Crystal & Space group & Case & Method & Remark & Result & measured \\
\hline
ordered LaGa0.5Al0.5O3 & R-3 & Zn_Ga defect, 1 in 4 & DFT-PBE & - & net spin magnetization integrated over the cell 0.996 μ_B; maximum atom-resolved spin moment 0.079 μ_B & - \\
WMoN(110) surface & Imma & 7.5 Å film & DFT-PBE & - & average nearest-neighbor distance 2.032 angstrom; separation of the film's two opposite outermost atomic planes 6.434 angstrom; shortest interatomic distance d_min 1.907 angstrom & - \\
CaV2O6 & C2/m & neutral v_O defect (site 2 of 3), 27-atom cell & DFT-PBEsol & doubtful & maximum atom-resolved spin moment 1.290 μ_B & - \\
ZrPtS2Se2 & Pm & 2D sheet, 1 layer & r2SCAN+D3(BJ) & - & conduction-band effective mass 0.40 m_e & - \\
ordered Rb0.75Na0.25H & Pm-3m & - & PET-MAD-S 1.6+D3(BJ) (machine-learned potential) & doubtful: the cell and its end members may not have kept one structure & energy relative to the composition-weighted average of NaH and RbH in their Fm-3m forms 69.07 meV per atom & - \\
ZnCd3O4 & P-43m & Cu substituting for Zn, 1 in 4 & DFT-r2SCAN & - & net spin magnetization integrated over the cell 1.074 μ_B; maximum atom-resolved spin moment 0.643 μ_B & - \\
TaWN2 & P-6m2 & P_N defect, 1 in 18 & DFT-PBEsol & - & DOS near EF (about ±0.4 eV) 0.387 states/eV per atom & - \\
In5N2P3(11-20) surface & R3m & 7.8 Å film & r2SCAN+D3(BJ) & - & ionization potential 5.4 eV & - \\
rutile VO2 & P42/mnm & - & DFT-PBEsol & - & formation energy -2.5 eV per atom & formation enthalpy = -713 kJ/mol (tetragonal) \\
PtNiGe2 & Pmn21 & - & DFT-PBEsol & doubtful: it includes the strain energy of another functional's geometry & formation energy -0.4 eV per atom & - \\
SnPtS4 & P2/m & - & PBE+D3(BJ) & - & unit cell dimension a 5.283 angstrom; lattice constant b 3.630 angstrom; lattice parameter c 6.252 angstrom; theoretical density 6.122 g/cc; average nearest-neighbor distance 2.430 angstrom; β (conventional cell) 90.76 deg & - \\
BiSbSe2Te & R3m & 2D sheet, 1 layer & DFT-HSE06 & doubtful & electron affinity 4.5 eV & - \\